Within r²SCAN+rVV10, Rb3AgPu2Se6 (C2/m) is found to have a computed band gap of 0.49 eV.